Computed values

CH3NC(CH3)NC* + O* → CH2NC(CH3)NC* + OH* step on the (111) surface of Ni
functional: r²SCAN+rVV10//rev-vdW-DF2
remark: the same calculation in rev-vdW-DF2 missed its lab check
activation energy relative to the separately adsorbed reactants: 1.11 eV

the reaction Ru(CH3)Cp(CO)2* + O* → Ru(CH3)(CO)2* + cyclo[CH(O)CHCHCHCH]* on Ru(0001)
functional: rev-vdW-DF2
remark: this method missed its lab check; only an estimate, as no saddle converged
activation energy relative to the separately adsorbed reactants: 1.91 eV

Mo(CH2CHCH2)4* + H* → Mo(CH2CHCH2)3* + CH3CHCH2* step on the (110) surface of Mo
functional: r²SCAN+rVV10//rev-vdW-DF2
remark: the same calculation in rev-vdW-DF2 missed its lab check; a lower path, on which other bonds change too, may exist; only an estimate, as no saddle converged; further bonds break past the saddle
activation energy relative to the separately adsorbed reactants: 1.67 eV

Rh(CH2CHCH2)(CO)2* + O* → Rh(CH2CHCH)(CO)2* + OH* step on the (111) surface of Rh
functional: r²SCAN+rVV10//rev-vdW-DF2
remark: the same calculation in rev-vdW-DF2 missed its lab check; the slab's lower magnetic state isn't used
activation energy relative to the separately adsorbed reactants: 1.43 eV

CH3CH2OH* + Cl* → CH3CH2O* + HCl* step on the (111) surface of Ir
functional: rev-vdW-DF2
remark: this method missed its lab check
activation energy relative to the separately adsorbed reactants: 1.34 eV

the reaction Ti(N(CH3)2)2Cl* + AlH(CH3)2Cl* → Ti(N(CH3)2)2(CH3)Cl* + AlH(CH3)Cl* on Al-terminated γ-TiAl(110)
functional: rev-vdW-DF2
remark: this method missed its lab check; a bond is so stretched that an adsorbate may be little more than its pieces; a lower path, on which other bonds change too, may exist; the barrier may be far too high, as the path may not begin at the reactant's lowest pose
activation energy relative to the separately adsorbed reactants: 1.49 eV

cyclo[C(CHCH)CHCHCHCH]* + O* → cyclo[C(CHC)CHCHCHCH]* + OH* on Co(0001)
functional: r²SCAN+rVV10//rev-vdW-DF2
remark: the same calculation in rev-vdW-DF2 missed its lab check; its magnetic state may differ from rev-vdW-DF2's; close to its periodic image, so may depend on the cell's size
activation energy relative to the separately adsorbed reactants: 1.22 eV